First-principles data

## BH$_{2}$Cl on Rh(211)
RPBE//rev-vdW-DF2 results
remark: the same calculation in rev-vdW-DF2 missed its lab check on binding energies
harmonic ΔG$_{ads}$ at 200 °C, 10 Pa: -0.39 eV
harmonic ΔG$_{ads}$ at 300 °C, 10 Pa: -0.13 eV
harmonic ΔG$_{ads}$ at 400 °C, 10 Pa: 0.12 eV

## SiH3OCH(CH2N(CH3)2)(CH3) adsorbed on Ni/Si-terminated NiSi(010) (axes b < a < c)
optB88-vdW//rev-vdW-DF2 results
remark: the same calculation in rev-vdW-DF2 missed its lab check on binding energies
harmonic ΔG$_{ads}$ at 200 °C, 10 Pa: -0.01 eV
harmonic ΔG$_{ads}$ at 300 °C, 10 Pa: 0.31 eV
harmonic ΔG$_{ads}$ at 400 °C, 10 Pa: 0.62 eV

## CH$_{3}$Br on Mo(321)
RPBE//rev-vdW-DF2 results
remark: the same calculation in rev-vdW-DF2 missed its lab check on binding energies
harmonic ΔG$_{ads}$ at 200 °C, 10 Pa: 0.68 eV
harmonic ΔG$_{ads}$ at 300 °C, 10 Pa: 0.89 eV
harmonic ΔG$_{ads}$ at 400 °C, 10 Pa: 1.11 eV

## AlH$_{3}$ on Ni(111)
rev-vdW-DF2 results
remark: this method missed its lab check on binding energies
harmonic ΔG$_{ads}$ at 200 °C, 10 Pa: -1.31 eV
harmonic ΔG$_{ads}$ at 300 °C, 10 Pa: -1.07 eV
harmonic ΔG$_{ads}$ at 400 °C, 10 Pa: -0.83 eV

## HMe-amd adsorbed on Si-terminated MnP-type RhSi(011) (axes b < a < c), HMe-amd: N,N'-dimethylacetamidine
RPBE//rev-vdW-DF2 results
remark: the same calculation in rev-vdW-DF2 missed its lab check on binding energies
harmonic ΔG$_{ads}$ at 200 °C, 10 Pa: 0.33 eV
harmonic ΔG$_{ads}$ at 300 °C, 10 Pa: 0.61 eV
harmonic ΔG$_{ads}$ at 400 °C, 10 Pa: 0.88 eV

## SiBr4 adsorbed on Si-terminated TiSi(210) (axes b < c < a)
rev-vdW-DF2 results
remark: this method missed its lab check on binding energies
harmonic ΔG$_{ads}$ at 200 °C, 10 Pa: 0.48 eV
harmonic ΔG$_{ads}$ at 300 °C, 10 Pa: 0.73 eV
harmonic ΔG$_{ads}$ at 400 °C, 10 Pa: 0.98 eV

## Ru(CO)$_{4}$ on the Ru/Si-terminated CsCl-type RuSi(110) surface
rev-vdW-DF2 results
remark: this method missed its lab check on binding energies
harmonic ΔG$_{ads}$ at 200 °C, 10 Pa: -1.93 eV
harmonic ΔG$_{ads}$ at 300 °C, 10 Pa: -1.64 eV
harmonic ΔG$_{ads}$ at 400 °C, 10 Pa: -1.36 eV

## N$_{2}$H$_{4}$ on Ru(10-11)
optB88-vdW//rev-vdW-DF2 results
remark: the same calculation in rev-vdW-DF2 missed its lab check on binding energies
harmonic ΔG$_{ads}$ at 200 °C, 10 Pa: -0.50 eV
harmonic ΔG$_{ads}$ at 300 °C, 10 Pa: -0.24 eV
harmonic ΔG$_{ads}$ at 400 °C, 10 Pa: 0.01 eV

## CH$_{2}$CCH$_{2}$ on Co(0001)
r2SCAN+rVV10//rev-vdW-DF2 results
remark: the same calculation in rev-vdW-DF2 missed its lab check on binding energies; the program warned about an electronic state
harmonic ΔG$_{ads}$ at 200 °C, 10 Pa: -0.56 eV
harmonic ΔG$_{ads}$ at 300 °C, 10 Pa: -0.30 eV
harmonic ΔG$_{ads}$ at 400 °C, 10 Pa: -0.04 eV

## CF$_{2}$CCHC(CF$_{2}$)OH(ads) on Al-terminated CuAl$_{2}$(001), θ phase
r2SCAN+rVV10//rev-vdW-DF2 results
remark: the same calculation in rev-vdW-DF2 missed its lab check on binding energies; some starts fell apart, so it may be short-lived
harmonic ΔG$_{ads}$ at 200 °C, 10 Pa: -1.86 eV
harmonic ΔG$_{ads}$ at 300 °C, 10 Pa: -1.52 eV
harmonic ΔG$_{ads}$ at 400 °C, 10 Pa: -1.20 eV

## CH3CHCH2 adsorbed on Al/Sc-terminated Al3Sc(111)
rev-vdW-DF2 results
remark: this method missed its lab check on binding energies
harmonic ΔG$_{ads}$ at 200 °C, 10 Pa: 0.44 eV
harmonic ΔG$_{ads}$ at 300 °C, 10 Pa: 0.71 eV
harmonic ΔG$_{ads}$ at 400 °C, 10 Pa: 0.98 eV

## cyclo[CH(SiCl3)CHCHCHCH] adsorbed on Si-terminated Mo3Si(110)
optB88-vdW//rev-vdW-DF2 results
remark: the same calculation in rev-vdW-DF2 missed its lab check on binding energies
harmonic ΔG$_{ads}$ at 200 °C, 10 Pa: 0.53 eV
harmonic ΔG$_{ads}$ at 300 °C, 10 Pa: 0.82 eV
harmonic ΔG$_{ads}$ at 400 °C, 10 Pa: 1.11 eV

## TaI$_{4}$ adsorbed on the Si-terminated TaSi$_{2}$(10-12) surface
rev-vdW-DF2 results
remark: this method missed its lab check on binding energies
harmonic ΔG$_{ads}$ at 200 °C, 10 Pa: -2.36 eV
harmonic ΔG$_{ads}$ at 300 °C, 10 Pa: -2.07 eV
harmonic ΔG$_{ads}$ at 400 °C, 10 Pa: -1.78 eV

## H2 adsorbed on Si/Ti-terminated C54-TiSi2(131) (axes a < b < c)
rev-vdW-DF2 results
remark: this method missed its lab check on binding energies
harmonic ΔG$_{ads}$ at 200 °C, 10 Pa: 0.53 eV
harmonic ΔG$_{ads}$ at 300 °C, 10 Pa: 0.70 eV
harmonic ΔG$_{ads}$ at 400 °C, 10 Pa: 0.88 eV

## SiI3CH3 adsorbed on Si-terminated PtSi(011) (axes b < a < c)
r2SCAN+rVV10//rev-vdW-DF2 results
remark: the same calculation in rev-vdW-DF2 missed its lab check on binding energies
harmonic ΔG$_{ads}$ at 200 °C, 10 Pa: 0.60 eV
harmonic ΔG$_{ads}$ at 300 °C, 10 Pa: 0.87 eV
harmonic ΔG$_{ads}$ at 400 °C, 10 Pa: 1.13 eV

## N(CH$_{3}$)$_{3}$ adsorbed on δ-Ni$_{2}$Si(100) (b < a < c setting) with Ni termination
r2SCAN+rVV10//rev-vdW-DF2 results
remark: the same calculation in rev-vdW-DF2 missed its lab check on binding energies
harmonic ΔG$_{ads}$ at 200 °C, 10 Pa: -0.41 eV
harmonic ΔG$_{ads}$ at 300 °C, 10 Pa: -0.16 eV
harmonic ΔG$_{ads}$ at 400 °C, 10 Pa: 0.09 eV

## PF$_{3}$ adsorbed on the Si-terminated (10-11) surface of hexagonal MoSi$_{2}$
optB88-vdW//rev-vdW-DF2 results
remark: the same calculation in rev-vdW-DF2 missed its lab check on binding energies
harmonic ΔG$_{ads}$ at 200 °C, 10 Pa: 0.27 eV
harmonic ΔG$_{ads}$ at 300 °C, 10 Pa: 0.52 eV
harmonic ΔG$_{ads}$ at 400 °C, 10 Pa: 0.78 eV

## HI on W(110)
r2SCAN+rVV10//rev-vdW-DF2 results
remark: the same calculation in rev-vdW-DF2 missed its lab check on binding energies
harmonic ΔG$_{ads}$ at 200 °C, 10 Pa: 0.10 eV
harmonic ΔG$_{ads}$ at 300 °C, 10 Pa: 0.33 eV
harmonic ΔG$_{ads}$ at 400 °C, 10 Pa: 0.55 eV

## CH$_{3}$CN(ads) on NiAl(110) with Al/Ni termination
rev-vdW-DF2 results
remark: this method missed its lab check on binding energies
harmonic ΔG$_{ads}$ at 200 °C, 10 Pa: 0.13 eV
harmonic ΔG$_{ads}$ at 300 °C, 10 Pa: 0.38 eV
harmonic ΔG$_{ads}$ at 400 °C, 10 Pa: 0.63 eV

## AlCpI2 adsorbed on Al/Rh-terminated RhAl(110)
r2SCAN+rVV10//rev-vdW-DF2 results
remark: the same calculation in rev-vdW-DF2 missed its lab check on binding energies; some starts fell apart, so it may be short-lived
harmonic ΔG$_{ads}$ at 200 °C, 10 Pa: -2.00 eV
harmonic ΔG$_{ads}$ at 300 °C, 10 Pa: -1.68 eV
harmonic ΔG$_{ads}$ at 400 °C, 10 Pa: -1.37 eV

## SiI3N(C(CH3)(NCH(CH3)2))(CH(CH3)2) adsorbed on Co/Si-terminated CoSi2(110)
rev-vdW-DF2 results
remark: this method missed its lab check on binding energies; a lower, chelated state may have been missed
harmonic ΔG$_{ads}$ at 200 °C, 10 Pa: 0.64 eV
harmonic ΔG$_{ads}$ at 300 °C, 10 Pa: 0.94 eV
harmonic ΔG$_{ads}$ at 400 °C, 10 Pa: 1.25 eV

## SiH3Cl adsorbed on Si-terminated NiSi2(111)
optB88-vdW//rev-vdW-DF2 results
remark: the same calculation in rev-vdW-DF2 missed its lab check on binding energies
harmonic ΔG$_{ads}$ at 200 °C, 10 Pa: 0.72 eV
harmonic ΔG$_{ads}$ at 300 °C, 10 Pa: 0.93 eV
harmonic ΔG$_{ads}$ at 400 °C, 10 Pa: 1.13 eV

## CH$_{3}$CH$_{2}$CHCH$_{2}$ on Ir(211)
rev-vdW-DF2 results
remark: this method missed its lab check on binding energies
harmonic ΔG$_{ads}$ at 200 °C, 10 Pa: -0.83 eV
harmonic ΔG$_{ads}$ at 300 °C, 10 Pa: -0.55 eV
harmonic ΔG$_{ads}$ at 400 °C, 10 Pa: -0.28 eV

## Al-terminated RuAl(100) slab carrying adsorbed Al(N(CH$_{3}$)$_{2}$)Cl$_{2}$
optB88-vdW//rev-vdW-DF2 results
remark: the same calculation in rev-vdW-DF2 missed its lab check on binding energies
harmonic ΔG$_{ads}$ at 200 °C, 10 Pa: -1.48 eV
harmonic ΔG$_{ads}$ at 300 °C, 10 Pa: -1.19 eV
harmonic ΔG$_{ads}$ at 400 °C, 10 Pa: -0.89 eV